{"formula": "NaLi5MgTe4", "sg": "P21/m", "case": "(001) surface", "xc": "band alignment (HSE06, as a correction to r²SCAN+rVV10)", "HSE06 limiting barrier height for carriers from InP [eV]": -1.02, "HSE06 hole injection barrier from InP at the lowest-energy surface [eV]": -1.02, "HSE06 CBO vs. InP at the lowest-energy facet [eV]": 2.77}
{"formula": "KNa2NbS4", "sg": "P-421c", "case": "(101) surface, against: InP", "xc": "band alignment (HSE06, as a correction to r²SCAN+rVV10)", "remark": "about 1.2 eV more on a face of like energy", "HSE06 limiting barrier height for carriers from InP [eV]": -0.72}